Within HSE06 (relaxed in HSE06), a-In-Ga-O (In:Ga = 1:2) containing an O_i defect (at a site where it relaxes in charge state 0 to a peroxide ion, with O–Ga bonds of 1.91 and 1.94 Å on one O and 1.99 and 2.03 Å on the other) (remark: a learned potential made the glass; not checked against measurements, and a related check on crystals missed; one site in one model) is found to have an effective correlation energy U of -0.88 eV.
Within r2SCAN, a peroxide center from intrinsic hole trapping (q = +2) in InGaZnO$_{4}$ quenched to the amorphous state at 270 K/ps (within a few Å of a VBM O site, initial bond lengths: O–Ga 1.86 Å, O–Zn 1.93 Å, O–In 2.09 Å) (remark: a learned potential made the glass; not checked against measurements, and a related check on crystals missed; a single hole may be bound too weakly; one site in one model; the holes would rather be in the valence band) is found to have an effective correlation energy U of 0.07 eV.
Within HISS, the +2 charge state of the peroxide created when holes self-trap in amorphous 1:2:1 In-Ga-Zn oxide (on atoms within a few Å of an O site at the top of the valence band, originally bonded to Ga at 1.92 Å, Zn at 1.92 Å, Zn at 1.95 Å, In at 2.41 Å) (remark: a learned potential made the glass; not checked against measurements, and a related check on crystals missed; a single hole may be bound too weakly; one site in one model; includes a lasting rearrangement of the glass) is found to have an effective correlation energy U of -0.62 eV.
Within HSE06, hydrogen interstitial near the heterointerface of an amorphous Al$_{2}$O$_{3}$ film on amorphous InGa$_{3}$Zn$_{2}$O$_{8}$ (2.4 Å deep in the amorphous Al$_{2}$O$_{3}$ measured from interface #2, number of bonds: 1 to O for charge +1 e, 2 to Al for charge -1 e) (remark: one site in one model; this method missed its lab check) is found to have an effective correlation energy U (charge 0) of -3.51 eV.
Within HSE06, self-trapped holes (a peroxide at charge +2) in amorphous Ga-Zn oxide (Ga:Zn = 5:1) (on atoms within a few Å of an O site at the top of the valence band, originally bonded to Ga at 1.81 Å, Zn at 1.88 Å, Zn at 1.96 Å) (remark: a learned potential made the glass; not checked against measurements, and a related check on crystals missed; a single hole may be bound too weakly; one site in one model) is found to have an effective correlation energy U of 0.24 eV.
interstitial O in amorphous In-Ga oxide (In:Ga = 3:1) (at a site where it rests at charge 0 as a peroxide ion, with O bonded to In at 2.20 Å, In at 2.24 Å, and O bonded to Ga at 1.89 Å, In at 2.14 Å) was studied in HISS (remark: a learned potential made the glass; not checked against measurements, and a related check on crystals missed; a single hole may be bound too weakly; one site in one model), where its effective correlation energy U equals -0.54 eV.
an interstitial O$_{2}$ molecule in a-InZnO with In:Zn = 1:1 (at a site beside a void where it rests at charge 0 as a triplet O2 molecule, with O bonded to In at 2.39 Å, and O bonded to In at 2.64 Å) was studied in DD-PBE0 (remark: a learned potential made the glass; not checked against measurements, and a related check on crystals missed; one site in one model), where its effective correlation energy U equals 0.25 eV.
Within HSE06, interstitial H near the interface of Al2O3 on As-terminated In0.5Ga0.5As(001) (depth 1.2 Å in In$_{0.5}$Ga$_{0.5}$As from interface 2, bottom In$_{0.5}$Ga$_{0.5}$As(001) face (As-terminated) in contact with Al$_{2}$O$_{3}$, As coordination 1 at charge +1 and 1 at charge -1) (remark: one site in one model; includes a wider rearrangement of the stack; this method missed its lab check) is found to have an effective correlation energy U (charge 0) of -0.77 eV.
Within r2SCAN, interstitial hydrogen near the Si$_{4}$O$_{5}$N$_{2}$/Si(001) heterointerface (2.5 Å on the Si side of interface 2, coordinated by 2 Si at charge +1 and by 1 Si at charge -1) (remark: one site in one model; its depth differs with its charge; the same calculation in HSE06 missed its lab check) is found to have an effective correlation energy U (charge 0) of -0.09 eV.
Within HSE06 (relaxed in HSE06), N on O's site in amorphous In-Ga-Zn oxide (In:Ga:Zn = 1:3:2) (at an O site originally bonded to Ga at 1.89 Å, Zn at 1.99 Å, Zn at 1.99 Å, Zn at 2.00 Å) (remark: a learned potential made the glass; not checked against measurements, and a related check on crystals missed; one site in one model) is found to have an effective correlation energy U of -0.57 eV.
Within r2SCAN, oxygen interstitial (O_i) in a-In-Ga-Zn-O with In:Ga:Zn = 2:1:3 (at a site where it rests at charge 0 as a peroxide ion, with O bonded to Zn at 1.95 Å, Zn at 1.97 Å, Zn at 2.43 Å, and O bonded to Zn at 1.95 Å, In at 2.22 Å) (remark: a learned potential made the glass; not checked against measurements, and a related check on crystals missed; a single hole may be bound too weakly; one site in one model; a lower form of another sort isn't counted) is found to have an effective correlation energy U of -0.68 eV.
Within TASK, interstitial H near the interface of SiO2 on Si(001) under 1.5% biaxial compression (5.7 Å deep in the amorphous SiO$_{2}$ measured from interface #1, number of bonds: 1 to O for charge +1 e, 1 to Si for charge -1 e) (remark: one site in one model; the same calculation in HSE06 missed its lab check) is found to have an effective correlation energy U (charge 0) of -1.26 eV.